Computed values

At the Meep, on r2SCAN with the gap of HSE06 level, Si₇Se₁₂S₂ [I4̄] (gap: HSE06, wavelength: 193, period: 100, width: 30, height: 150) shows a wire-grid extinction ratio at 193 nm of 46.5 dB and a wire-grid transmittance at 193 nm of 27 %.

According to Meep, on r2SCAN+rVV10 with the gap of HSE06, BiZn₄Sb₇O₁₆ [Pm] has a wire-grid extinction ratio at 193 nm of 33.3 dB and a wire-grid transmittance at 193 nm of 29 %.